{"formula": "single F adatom on the Mo(211) surface", "xc": "transition-state theory on r2SCAN+rVV10", "remark": "this method missed its lab check on barriers; the slab's magnetism may be an artefact", "hopping rate per path in the easiest direction at 25 °C [s⁻¹]": 100000, "hopping rate per path in the easiest direction at 100 °C [s⁻¹]": 3.8e+06, "hopping rate per path in the easiest direction at 250 °C [s⁻¹]": 2.4e+08, "hopping rate per path in the easiest direction at 400 °C [s⁻¹]": 2.4e+09}
{"formula": "gas-phase abstraction Rh(MeCp)(chd) + NH2 → Rh(cyclo[C(CH2)CHCHCHCH])(chd) + NH3", "case": "chd: 1,3-cyclohexadiene", "xc": "PBE0-D3(BJ)//ωB97X-D3(BJ)", "remark": "the same calculation in ωB97M-V missed its lab check on transition metals' reaction enthalpies", "ΔH of reaction at 298 K [kJ mol⁻¹]": -67.3}
{"formula": "unsupported 6-cation-layer (100) slab cleaved from ferroelectric o-HfO2 (Pca21)", "case": "polar axis c, 1×2 cell, bare, doped with 1 Si for Hf per 51 Å² cell, dopants in the middle layers", "xc": "PBEsol on r2SCAN+rVV10 geometries", "remark": "not checked against measurements; includes the doped film's leaving its phase", "energy of solution of silicon from α-cristobalite, releasing monoclinic HfO2 [eV per Si]": 0.126}
{"formula": "diamond cubic Si", "case": "selenium–gallium defect pair (Se_{Si}–Ga_{Si}), charge 0, spin 1/2, about C3v symmetry, nucleus: Si with 4 Si at 2.36 Å, 5.84 Å from the atom with the most spin, mean of 3 alike", "xc": "r2SCAN on HSE06 geometries", "remark": "probably depends on the cell's size; the isotropic part lacks core polarization", "Si-29 contact hyperfine constant [MHz]": -16.8, "²⁹Si anisotropic HFCC A_aniso (A∥ = A_iso + 2A_aniso) [MHz]": -0.29}
{"formula": "wurtzite GaN", "case": "vacancy–indium defect pair (V_{Ga}–In_{Ga}), net spin 3 μB at charge 0 and 2 μB at charge -1", "xc": "r2SCAN + one-dimensional multiphonon theory with HSE06 coupling", "remark": "the spin is unsure; from an extrapolated curve; other routes probably dominate; such values missed their lab check badly, and real capture can be far faster", "direct multiphonon electron capture cross-section at 300 K, charge state 0 [cm²]": 1.2e-22, "direct MPE hole capture cross section at 300 K (initial charge -1) [cm²]": 1.8e-15}
{"formula": "wurtzite ZnO", "sg": "P63mc", "case": "P on O's site, net spin 1 μB at charge 0 and 0 μB at charge -1", "xc": "DFT (r2SCAN)", "configuration-coordinate difference ΔQ between the q = 0 and q = -1 equilibrium geometries [amu^½ Å]": 2.36, "ΔR_max between charge states 0 and -1 [Å]": 0.11}
{"formula": "excess Ir atom in non-crystalline ZnSnO3", "case": "charge +3, Fermi level at mid-gap, mean over cells' lowest sites", "xc": "PBEsol on r2SCAN geometries", "remark": "not checked against measurements; a learned potential made the glass; an electronic state is unsure", "solution energy referenced to bulk Ir [eV]": 0.24, "solution energy relative to a free Ir atom [eV]": -8.13}
{"formula": "Ru", "sg": "No. 194", "case": "cleavage fracture on a (0001) plane decorated with Zn_Ru substitutional defects, 3.95 Zn per nm² or 1 per 4 primitive cells of the plane, neutral cell, cut between atomic planes 2.13 Å apart, with Zn in the crystal before cleaving", "xc": "DFT (r2SCAN)", "remark": "r2SCAN probably overstates the clean faces' magnetism", "Zn Bader charge [e]": 0.38, "nearest Zn–Ru separation [Å]": 2.673, "out-of-plane expansion at the sheet [Å]": -0.02}
{"formula": "rutile TiO2", "case": "ruthenium-on-titanium substitution, net spin 2 μB at charge 0 and 1 μB at charge -1", "xc": "DD-r2SCAN", "remark": "depends on the cell's size; such barriers missed their lab check, and real ones can be far lower", "electron capture barrier from Marcus theory (initial charge state 0) [eV]": 0.11}
{"formula": "alpha-Al2O3", "sg": "No. 167", "case": "calcium–carbon defect pair (Ca_{Al}–C_{Al}), charge +1, spin 1/2, about C1 symmetry, nucleus: Al with 6 O at 1.84 to 1.97 Å, 3.85 Å from the atom with the most spin", "xc": "r2SCAN on HSE06 geometries", "remark": "a lower, rearranged state exists", "net unpaired spin inside the atomic Voronoi polyhedron [electrons]": 0.010}
{"formula": "second intermediate of the Ge(OH)–OGeOH cluster (modelling GeO) during acid hydrolysis of its Ge–O bond with H3O⁺ in water", "case": "3 further explicit waters, etchant at 1 mol/L, associative path; at this point: adduct", "xc": "ωB97M-V/SMD//B3LYP-D4", "bond order (Wiberg) of the Ge–O linkage to the departing fragment": 0.49, "central Ge atomic charge (IAO) [e]": 0.92, "IAO charge q(O) of the leaving atom [e]": -0.76}
{"formula": "diamond-cubic Ge", "case": "oxygen–sulfur defect pair (O_{i}–S_{Ge}), in its lowest form at each charge", "xc": "DFT (r2SCAN)", "ΔV_rel (q = +1, EF = EV) [Å³]": 18.7, "relaxation volume (charge state +1, electron reservoir at the CBM) [Å³]": 26.1, "lower bound over defect orientations of the formation energy change per unit tensile biaxial strain in the (001) plane, charge +1, Fermi level at VBM [meV/%]": -120, "largest (most positive) strain derivative of the formation energy among defect orientations, (001) biaxial tension, charge state +1, Fermi level at the valence band maximum [meV/%]": -104, "lowest slope of formation energy vs. tensile strain among defect orientations, uniaxial stress along [110], charge +1, Fermi level at the valence band maximum [meV/%]": -127, "upper limit over orientations of the formation energy vs. tensile strain slope, uniaxial stress along [110], charge +1, Fermi energy at the valence band edge [meV/%]": 9}
{"formula": "zircon-type ZrSiO4", "case": "fluorine–fluorine defect pair (F_{O}–F_{O}), charge +1, spin 1/2, about C2 symmetry, nucleus: O with 1 Si at 1.63 Å and 2 Zr at 2.14 to 2.25 Å, 4.28 Å from the atom with the most spin, mean of 2 alike", "xc": "PBEsol on HSE06 geometries", "remark": "this charge is never the stable one", "isotropic part of the ¹⁷O hyperfine tensor [MHz]": -1.63, "¹⁷O anisotropic hfi parameter (A∥ − a)/2 [MHz]": -0.09, "¹⁷O quadrupole coupling constant [MHz]": -2.48, "net unpaired spin inside the atomic Voronoi polyhedron [electrons]": 0.001}
{"formula": "gas-phase ion-pair formation e⁻ + Cu(acac)(C2Me2) → Cu(C2Me2)⁺ + acac⁻ + e⁻", "case": "C2Me2: 2-butyne, acac: acetylacetonato", "xc": "B2GP-PLYP-D3(BJ)//ωB97X-D3(BJ)", "remark": "not checked against measurements", "thermochemical onset at 0 K [eV]": 7.70}
{"formula": "amorphous Ga-Zn oxide (Ga:Zn = 5:1)", "case": "O atom (bonded to 2 Ga and 1 Zn at 1.86 to 2.01 Å), defect-free, quenched sample 5", "xc": "HSE06 on r2SCAN geometries", "remark": "such values missed their lab check; a learned potential made the glass", "electric quadrupole coupling constant C_Q of the O-17 nucleus [MHz]": 5.71}
{"formula": "amorphous oxide of Ga and Zn in the atomic ratio 1:1", "case": "O atom (neighbours Ga at 1.82 Å (which has 4 O), Ga at 1.83 Å (4 O), Zn at 1.96 Å (4 O)), defect-free, quenched sample 3, 1 eV broadening, energy scale calibrated to ZnO's measured peak", "xc": "r2SCAN with a full core hole", "remark": "not checked against measurements; a learned potential made the glass", "peak photoabsorption cross section in the single-peaked O K-edge spectrum [Mb]": 1.24}
{"formula": "normal Si-Si bond near the interface between SiO2 and Si0.75Ge0.25(001) strained to the Si lattice constant", "case": "1.5 Å into the Si0.75Ge0.25 from interface 1, total charge 0, reaction: Si-Si + HF → Si-F + H-Si", "xc": "hybrid DFT (HSE06)", "remark": "one path at one site in one model; not checked against measurements", "energy change from the isolated neutral site and gaseous HF to the initial state [eV]": 1.57, "relative energy of the final state (zero: separated neutral site and HF gas molecule) [eV]": -0.07}
{"formula": "Ni_4 on W(110)-(2×1)-O (0.5 ML, threefold hollow sites)", "case": "unreacted with the surface", "xc": "r2SCAN+rVV10", "remark": "this method missed its lab check; a larger cell may hold a lower, longer shape; rests on an intact structure that is metastable against reacting with the surface", "heaped or upright minus flat-lying energy difference [eV]": 0.80}
{"formula": "restructured form of adsorbate-free C54-TiSi2(001) after adsorbing 3.8 F per nm²", "case": "1.57 nm² cell", "xc": "r2SCAN+rVV10", "remark": "a rebuilt layer, which a real surface needn't reach", "no. of broken back bonds (whole cell)": 13}
{"formula": "wurtzite AlN with Zn on 8.33% of the cation sites and Zr on 8.33% of the cation sites", "case": "(0001) film at -2% biaxial strain, one quasi-random Al40Zn4Zr4N48 cell, uniform polarization reversal through the layered hexagonal structure", "xc": "HSE06 on r2SCAN+rVV10 geometries", "calculated electronic band gap (at the transition state) [eV]": 2.99}
{"formula": "Si-substituted AlAs (F-43m, As-site dopant fraction 6.25%, dopant concentration 1.4×10²¹ cm⁻³)", "case": "periodic array of neutral dopants, at the undoped r2SCAN lattice, no spin-orbit coupling", "xc": "HSE06 on r2SCAN geometries", "remark": "not checked against measurements", "EV − EF (undoped host with the same number of holes in jellium) [eV]": 0.241}
{"formula": "splitting of Rh(CO)2* into co-products Rh(CO)* and CO* on the (100) face of rhodium", "xc": "harmonic transition-state theory on optB88-vdW//rev-vdW-DF2", "remark": "the same calculation in rev-vdW-DF2 missed its lab check on barriers; an earlier saddle may be higher", "log10(k1/s⁻¹), forward step, T = 200 °C": 9.9, "log10(k1/s⁻¹), forward step, T = 300 °C": 10.2, "log10(k1/s⁻¹), forward step, T = 400 °C": 10.5, "log10 of the reverse rate constant in s⁻¹ at 300 °C, per site at unit coverages": 11.8}
{"formula": "bare monoclinic HfO2(-111)", "case": "O atom (bonded to C and Al, and to Hf of the surface) of intact adsorbed AlMe2(OiPr), coverage 0.76 per nm²", "xc": "r2SCAN ΔSCF on r2SCAN+rVV10 geometries", "remark": "not checked against measurements", "O 1s core-level shift with respect to O bound to C and Al in gaseous dimethylaluminum isopropoxide [eV]": 0.15, "initial-state part of the O 1s shift (relative to O bonded to C and Al in gaseous AlMe2(OiPr)) [eV]": 1.52, "final-state (screening) part of the O 1s shift (relative to O bonded to C and Al in gaseous AlMe2(OiPr)) [eV]": -1.37}
{"formula": "amorphous oxide with a metal composition of In:Ga:Zn = 1:1:2", "case": "O atom (bonded to 2 In and 1 Ga at 1.83 to 2.16 Å), defect-free, quenched sample 8", "xc": "HSE06 on r2SCAN geometries", "remark": "such values missed their lab check; a learned potential made the glass", "electric quadrupole coupling constant C_Q of the O-17 nucleus [MHz]": 4.98}